First-principles data

AgPtY, (010)-oriented slab, ca. 14 Å thick, in the ordered crystal's own setting, outermost Y sites occupied by Lu by DFT (r2SCAN) -> electronic density of states near the Fermi level (within about 0.2 eV) 0.391 states/eV per atom
trigonal ordered BeHg0.5Zn0.5Te2(11-20) slab in P3m1, #156, thickness t = 8.3 Å by DFT (r2SCAN) -> theoretical smallest valence-to-conduction band gap at the same k-point 2.001 eV
orthorhombic Sn3ScMg2(010) slab in Cmmm, #65, thickness t = 7.1 Å by PET-OMat-S (machine-learned potential) -> γ_surf 0.46 J m-2
orthorhombic VTaSi(001) slab in Pnma, #62, thickness t = 7.8 Å by hybrid DFT (HSE06) -> theoretical E_gap 0.00 eV
tetragonal ordered CuIn0.5Al0.5Te2(100) slab in I-4, #82, thickness t = 15.2 Å by hybrid DFT (HSE06) -> theoretical E_gap 1.72 eV
rhombohedral Sb2Se2Te in R-3m, #166 by GW (G0W0 from r2SCAN) -> theoretical widest band gap in the vicinity of the Fermi level 0.659 eV, theoretical HOMO-LUMO gap 0.659 eV
stibnite diantimony trisulfide in Pnma, #62, Cu_Sb (5-fold site), 1 out of 16 by PBEsol+SOC -> cell spin magnetic moment 1.909 Bohr magnetons, largest single-site spin moment (m_max) 0.441 Bohr magnetons, largest orbital moment magnitude on any atom 0.031 Bohr magnetons
monoclinic Hf8C4N3 in C2/m, #12, neutral O_i, supercell size: 30 atoms by DFT (r2SCAN) -> electronic density of states near the Fermi level (within about 0.4 eV) 0.226 states/eV per atom
monoclinic ordered Hg0.2Zn0.8S0.6Te0.4 in Cm, #8 by HISS -> theoretical smallest valence-to-conduction band gap at the same k-point 1.951 eV
orthorhombic TiCa2O4 in Fddd, #70, neutral V_Ca, pure-element reservoirs, 28-atom supercell by SevenNet-0 (machine-learned potential) -> defect formation enthalpy ΔHf 8.58 eV
tetragonal Np2Se5 in P42/nmc, #137 by v2-sregTM -> electronic density of states near the Fermi level (within about 0.4 eV) 0.806 states/eV per atom, spin polarization P close to the Fermi level 82.07 %
tetragonal Ti3ScAs2 in I4mm, #107, neutral V_Sc, pure-element reservoirs, 30-atom supercell by PET-OMat-S (machine-learned potential) -> defect formation enthalpy ΔHf 2.89 eV